Computed values

diamond cubic Si (Fd-3m), interstitial H next to interstitial O, charge +1, Cs symmetry, local vibrational mode: the 4th highest of 4; r²SCAN; share of the mode's kinetic energy (on a Si 1.66 Å from the defect's O): 0.41; share of the mode's kinetic energy (on a Si 1.58 Å from the defect's H): 0.35; share of the mode's kinetic energy (on the defect's O): 0.21; angle of the motion from a ⟨111⟩ direction (for the defect's O): 3 degrees
alpha-quartz SiO2 (P3221), C on Si's site next to a vacancy of Si, charge 0, C1 symmetry, local vibrational mode: the highest of 5, in a phonon gap; r²SCAN (remark: may depend on the cell's size and k-points); share of the mode's kinetic energy (on the defect's C): 0.32; share of the mode's kinetic energy (on a nearby O): 0.26; share of the mode's kinetic energy (on an O 1.38 Å from the defect's C): 0.09; share of the mode's kinetic energy (on a nearby Si): 0.03; angle of the motion from the c axis (for the defect's C): 67 degrees
monoclinic HfO₂, scandium–silicon complex (Sc_{Hf}–Si_{Hf}), charge -1, C1 symmetry, local vibrational mode: the 2nd highest of 2, mainly a stretch of O-Si; r²SCAN (remark: may lie within the host's longitudinal optical band); share of the mode's kinetic energy (on an O 1.67 Å from the defect's Si): 0.54; share of the mode's kinetic energy (on the defect's Si): 0.22; share of the mode's kinetic energy (on an O 1.70 Å from the defect's Si): 0.09
4H-SiC (P6₃mc), carbon–vacancy complex (C_{Si}–v_{Si}), 4H polytype, charge -1, Cs symmetry, local vibrational mode: the highest of 3, mostly of atoms other than the defect's C, in a phonon gap; r²SCAN (remark: the ground state's spin is unsure); share of the mode's kinetic energy (on a C 1.68 Å from the defect's C, the higher in share of 2 such): 0.36; share of the mode's kinetic energy (on a C 1.68 Å from the defect's C, the lower in share of 2 such): 0.18; share of the mode's kinetic energy (on a nearby C): 0.06; share of the mode's kinetic energy (on a C 1.71 Å from the defect's C): 0.05; share of the mode's kinetic energy (on the defect's C): 0.04
beta-Si₃N₄ (P6₃/m), magnesium–titanium complex (Mg_{Si}–Ti_{Si}), charge -2, C1 symmetry, local vibrational mode: the 2nd highest of 4, mostly of atoms other than the defect's Mg; r²SCAN (remark: may lie within the host's longitudinal optical band); share of the mode's kinetic energy (on an N 1.94 Å from the defect's Mg, the higher in share of 2 such): 0.69; share of the mode's kinetic energy (on a nearby Si, the higher in share of 2 such): 0.09; share of the mode's kinetic energy (on a nearby Si, the lower in share of 2 such): 0.08; share of the mode's kinetic energy (on an N 1.94 Å from the defect's Mg, the lower in share of 2 such): 0.03
zircon-type HfSiO₄, boron–hydrogen complex (B_{Si}–Hᵢ), charge 0, C1 symmetry, local vibrational mode: the 3rd highest of 4; r²SCAN (remark: may lie within the host's longitudinal optical band); share of the mode's kinetic energy (on the defect's B): 0.45; share of the mode's kinetic energy (on an O 1.39 Å from the defect's B, the higher in share of 2 such): 0.09; share of the mode's kinetic energy (on an O 1.41 Å from the defect's B): 0.09; share of the mode's kinetic energy (on the defect's H): 0.04; share of the mode's kinetic energy (on an O 1.39 Å from the defect's B, the lower in share of 2 such): 0.02; angle of the motion from the c axis (for the defect's B): 78 degrees
wurtzite GaN, iron–silicon complex (Fe_{Ga}–Si_{Ga}), charge +1, C1 symmetry, local vibrational mode: the 5th highest of 7, in a phonon gap; r²SCAN; share of the mode's kinetic energy (on the defect's Si): 0.42; share of the mode's kinetic energy (on an N 1.78 Å from the defect's Si, the higher in share of 2 such): 0.10; share of the mode's kinetic energy (on an N 1.77 Å from the defect's Si): 0.09; share of the mode's kinetic energy (on a nearby Fe): 0.07; share of the mode's kinetic energy (on a nearby Ga): 0.06; share of the mode's kinetic energy (on an N 1.78 Å from the defect's Si, the lower in share of 2 such): 0.05
HfZrO₄ (Pc), hydrogen–oxygen complex (Hᵢ–Oᵢ), polar orthorhombic phase, Hf and Zr in alternate (001) planes, charge -1, at a 3-fold site of O, C1 symmetry, local vibrational mode: the 3rd highest of 3 found about its light atoms, a bend or wag of H across its bond to O; r²SCAN (remark: further local modes may be missing); share of the mode's kinetic energy (on the defect's H): 0.88; share of the mode's kinetic energy (on the defect's O): 0.03
InGaZnO4 (P2/m), N on O's site next to Si on Ga's site, Ga and Zn ordered in rows, charge +1, C1 symmetry, local vibrational mode: the 2nd highest of 4, shared by the defect's N and Si; r²SCAN; share of the mode's kinetic energy (on the defect's Si): 0.40; share of the mode's kinetic energy (on the defect's N): 0.28; share of the mode's kinetic energy (on an O 1.67 Å from the defect's Si): 0.27
monoclinic ZrO2 (P21/c), Nb on Zr's site next to Si on Zr's site, charge -1, C1 symmetry, local vibrational mode: the highest of 2, mainly a stretch of O-Si; r²SCAN; share of the mode's kinetic energy (on an O 1.64 Å from the defect's Si): 0.72; share of the mode's kinetic energy (on the defect's Si): 0.18; share of the mode's kinetic energy (on an O 1.70 Å from the defect's Si): 0.05